compound, symmetry, system, method, remark, substitution energy [eV]
InGa4As2Sb3, I-4m2, "Sn_Sb (next to 4 Ga), 1 out of 15", HSE, -, 1.2
cubic ZrV2O7, Pa-3, "Ti_Zr, 1 out of 4", MS0, doubtful: it includes the strain energy of another functional's geometry, 1.4
Cu2CdGeTe4, I-42m, "Sc substituting for Cd, 1 in 4", HSE, doubtful: it includes the strain energy of another functional's geometry, -0.9
A-site-ordered perovskite NaCu3V4O12, -, "Zn_Cu, 1 out of 6", r²SCAN, -, -1.5
YCuO3, Pnma, "Hf_Y, 1 out of 8", HSE, doubtful: it includes the strain energy of another functional's geometry, -1.0
elpasolite Rb2NaHoF6, -, "K dopant on a Rb site, site fraction 1/6", SevenNet-0 (machine-learned potential), -, 0.1
Ca2N, R-3m, "C_N, 1 out of 16", GGA-PBEsol, -, 3.5
Sr2CaZn3Sn4, C222, "La substituting for Sr, 1 in 6", PET-OMat-S (machine-learned potential), -, -0.2
Ni3Cu3S8, R-3m, "Au_Cu (6-fold site), 1 out of 6", r²SCAN, -, 0.8
BaSrPt, F-43m, "Pd_Pt, 1 out of 8", HSE, doubtful: it includes the strain energy of another functional's geometry, 0.6
SnGe9Si2, P-4m2, "In_Sn, 1 out of 4", SCAN+rVV10, doubtful: it includes the strain energy of another functional's geometry, 0.1
ZnBi2O4, C2/m, "Pb_Bi, 1 out of 8", r²SCAN+rVV10, doubtful: it includes the strain energy of another functional's geometry, 1.3
Ga3AlN2P2, P3m1, "C substituting for N (next to 1 Al and 3 Ga), 1 in 8", SevenNet-0+D3(BJ) (machine-learned potential), -, 1.5
cubic BP, -, "Cr_B, 1 out of 27", r²SCAN, -, 3.8
TaMo4Se10, P1, "W_Mo (site 3 of 4), 1 out of 8", BEEF-vdW, doubtful: it includes the strain energy of another functional's geometry, 0.4
NbPtS4, P-3m1, "Br substituting for S (next to 3 Nb), 1 in 16", rVV10, -, -0.4
Ca2GeS4, Ama2, "Al_Ge, 1 out of 4", r²SCAN, -, -0.4
γ′-TaCo3, -, "Bi_Ta, 1 out of 8", r²SCAN, -, 3.3
LaNi2Al5, Immm, "Cu substituting for Ni, 1 in 8", r²SCAN, -, 0.8
CuAl2O4, I41/amd, "Zn_Cu, 1 out of 4", GGA-PBEsol, -, -2.6
BaCu2O2, I41/amd, "Re_Cu, 1 out of 12", SevenNet-l3i5 (machine-learned potential), -, 2.7
CuInSiO4, Imma, "Ga_Si, 1 out of 6", r²SCAN, -, 2.5
cubic BaSnO3, Pm-3m, "Er substituting for Ba, 1 in 8", PET-OMat-S (machine-learned potential), -, -0.8
vacancy-ordered double perovskite Rb2PtCl6, Fm-3m, "Sr_Rb, 1 out of 8", r²SCAN+D3(BJ), doubtful: it includes the strain energy of another functional's geometry, -1.9